{"compound": "monoclinic zirconia", "system": "Zr-site La (LaZr), net spin moment: 1 μB for charge 0, 0 μB for charge -1", "method": "DFT-HSE06", "remark": "the same atoms are lower as another defect; such barriers missed their lab check, and real ones can be far lower", "classical e⁻ capture barrier (CCD curve crossing, q_initial = 0) [eV]": 1.10}
{"compound": "α-quartz silica", "space_group": "P3221", "system": "K–C defect pair (K_i–C_O), net magnetization 2 μB (q = +1), 1 μB (q = 0), metastable geometry for q = 0", "method": "DFT-r2SCAN", "remark": "the carrier changes its orbital on the way; from an extrapolated curve; such barriers missed their lab check, and real ones can be far lower", "classical e⁻ capture barrier (CCD curve crossing, q_initial = +1) [eV]": 0.95}